Simulation summary

Ba$_{3}$Bi$_{4}$Sc$_{2}$ (#12) by DFT-r2SCAN => distance from scandium to the closest atom in its first coordination shell 2.803 Å, longest Sc bond length in the first coordination shell 3.013 Å
BiSbSc$_{2}$Se$_{6}$ (#8) by HSE06+D3 => distance from scandium to the closest atom in its first coordination shell 2.628 Å, longest Sc bond length in the first coordination shell 2.843 Å